Simulation summary

The 193Ir nuclear gamma resonance (NGR) spectrum of La8IrZn2 (C2/m) was studied in r2SCAN, where its quadrupolar splitting for Ir equals 0.77 mm/s, its iridium electric field gradient (Vzz) equals 4.36 ×10²¹ V/m² and its EFG asymmetry parameter η at the Ir site equals 0.95.
A sulfur-on-tin antisite in orthorhombic tin(II) sulfide (Pnma) was studied in DD-RSH-CAM, where its charge-state transition level (2+/0) referenced to the VBM equals 0.00 eV, its charge-state transition level (2+/0) under the CBM equals 1.08 eV, its charge-state transition level (0/2-) referenced to the VBM equals 0.54 eV and its charge-state transition level (0/2-) under the CBM equals 0.54 eV.
Within r2SCAN, IrPdZnSn (I-4m2) is found to have an iridium electric field gradient (Vzz) of 8.85 ×10²¹ V/m², an EFG asymmetry parameter η at the Ir site of 0.00, a magnitude of CQ(Ir) of 175 MHz and a highest zero-field quadrupole resonance frequency of the Ir nuclei of 87.3 MHz.
Within r2SCAN, KBPO4F (Cc) is found to have a K RMS displacement per axis at 298 K of 0.131 Å, a B RMS displacement per axis at 298 K of 0.089 Å, a P RMS displacement per axis at 298 K of 0.083 Å, an O RMS displacement per axis at 298 K of 0.105 Å and a F RMS displacement per axis at 298 K of 0.122 Å.
Within r2SCAN, TiRuRhIr (Pmmm) is found to have a magnitude of CQ(Ru) of 5.97 MHz, a highest zero-field quadrupole resonance frequency of the Ru nuclei of 1.72 MHz, an iridium electric field gradient (Vzz) of -6.42 ×10²¹ V/m² and an EFG asymmetry parameter η at the Ir site of 0.86.
Within r2SCAN with HSE06 band edges, interstitial Ba in Ba2NH (R-3m) (in the growth that favours it most) is found to have a defect formation energy E^f for a mid-gap Fermi level of 1.81 eV.
Within r2SCAN with HSE06 band edges, an oxygen self-interstitial in titania-II is found to have a N_unpaired (q = +2) of 0.00, a N_unpaired (q = +1) of 1, a N_unpaired (q = 0) of 0.00 and a N_unpaired (q = -2) of 0.00.
Sc5Sb3S (P6_3/mcm) was studied in r2SCAN, where its hull distance equals 4 meV/atom.